Compound  Symmetry  Case  Functional  Remark  Result
NaGaTe2  I-42d  Ge on the Ga site, substituted fraction x = 1/8  HSE  -  theoretical widest gap near the Fermi level 0.886 eV; theoretical gap between filled and empty levels 0.508 eV; net spin moment of the cell 1 μB; largest spin moment on one atom 0.121 μB
ScBi2AlO6  P21/c  (010) facet, t_film = 5.6 Å  HISS  -  theoretical band gap 3.69 eV
VMo2TaS8  Pmm2  neutral vacant S site (next to 2 Mo and 1 V), 24-atom simulation cell  r2SCAN+D3(BJ)  -  density of states within about 0.4 eV of the Fermi level 0.431 states/eV per atom
MgGe2SnSe4  Cmmm  -  GGA-PBEsol  -  volume 22.5 Å³/atom
Ti2Ru4PtAl3  R3m  (11-20) facet, t_film = 4.3 Å  HSE  -  work function 4.64 eV
LuCuAl  P-62m  -  PET-MAD-S 1.6 (machine-learned potential)  -  formation energy -0.49 eV/atom
LaNi2In  Pmma  -  r²SCAN  -  theoretical band gap 0.00 eV
K2CdGeSe4  -  (100) thin film, ~8 Å thick, indexed on the ordered crystal's axes, outermost Se replaced by S  r²SCAN  -  electron affinity 3.66 eV
TiNbSi4  C2/m  -  r²SCAN  -  shortest distance between two atoms 2.350 Å
Y4N3  I4/mmm  (100) facet, t_film = 7.3 Å  SOGGA  doubtful: it includes the strain energy of another functional's geometry  surface energy 1.16 J/m2
SnPt3S8  -  neutral antisite Sn on the Pt sublattice (site 1 of 2) in a sheet, 36-atom simulation cell  HSE  -  height between the outermost atoms 2.923 Å; mean outward shift of the defect site's first shell of neighbours 0.170 Å; largest shift of a host atom 0.200 Å
HfZrS2Se2  Pm  2D form, 2L  HSE06+D3(BJ)  doubtful  ionization potential 6.33 eV